Compound  Symmetry  Case  Theory  Result
WMoSTe2Se  Pmn21  -  PBE+D3(BJ)  longest distance from Mo to its first shell of neighbours 2.720 Å
Mo4Se3Te5  Pm  under biaxial strain of -3% in the (001) plane  rev-vdW-DF2  longest distance from Mo to its first shell of neighbours 2.716 Å; strain normal to the (001) plane 1.605 %
Hf3MoN4  Pmn21  [001] axis strained uniaxially by +2.4%  DFT (LDA)  longest distance from Mo to its first shell of neighbours 2.284 Å; mean transverse strain -0.496 %
W3MoS8  Pmm2  under biaxial strain of -1.2% in the (010) plane  PBE+D3(BJ)  longest distance from Mo to its first shell of neighbours 2.398 Å; strain normal to the (010) plane 0.423 %